Simulation summary

As2 Hg1 in P4_32_12 | strained cells' levels (r²SCAN, without spin-orbit coupling) | CBM deformation potential E_def 1.1 eV
B1 H6 P1 in Pmn2_1, (310) surface plane | r²SCAN+rVV10 | surface energy σ 0.12 J/m²
Cl1 Ga1 S1 in P3m1, (01-12) surface plane | r²SCAN+rVV10 | surface energy σ 0.40 J/m²
As2S3 (arsenious sulfide) in Pna2_1 | r²SCAN+rVV10 | E_f -0.16 eV atom⁻¹; vs expt.: As2S3 (α, orpiment, P21/c): formation enthalpy -85.8 kJ/mol (298.15 K)